Computed values

Föppl-structure lithium peroxide, C$_\text{O}$, in equilibrium with the phases into which the crystal would decompose / r2SCAN with HSE06 band edges (remark: further charges may be stable) / formation energy ΔE$_f$ with the Fermi level at the center of the bandgap: 4.65 eV
hcp Mg in P63/mmc, (10-11) surface, ending in Mg over Mg / DFT-r2SCAN / directionally averaged tensile surface stress: 1.1 N/m
K$_3$ZnH$_5$(101) in No. 140, half a layer of H termination above H and K, from the bulk band edges / DFT-HSE06 / E$_{vac}$ − E$_{CBM}$: 0.56 eV
Sc$_5$Te$_3$(0001) in No. 193, half a layer of Sc termination above Sc$_3$Te$_3$ / DFT-r2SCAN / directionally averaged tensile surface stress: 2.0 N/m
Cs$_3$ZnH$_5$ in No. 140, Cs$_\text{i}$ / DFT-HSE06 / (+/0) defect level above the top of the valence band: 3.61 eV / donor ionization energy (+/0): 0.10 eV
Ag$_3$AuS$_2$(10$\bar{1}$1) in No. 155, Ag termination above S / DFT-r2SCAN / outward shift δz of outer Ag atoms with respect to mid-slab: -1.02 Å
zircon-type ZrSiO$_4$, La$_\text{Zr}$–N$_\text{O}$ pair / DFT-HSE06 (remark: La_Zr–N_O(+5) may not be converged; the host may rearrange around La_Zr–N_O(+5); N_O(+5) can rearrange into a lower defect; N_O(+5) may not be converged; the host may rearrange around N_O(+5)) / association energy for E$_F$ at the VBM (> 0 is attractive): 0.85 eV
GdPd$_2$Ge$_2$(103) in No. 139, Pd termination above Ge / DFT-r2SCAN / surface formation energy: 1.06 J/m^2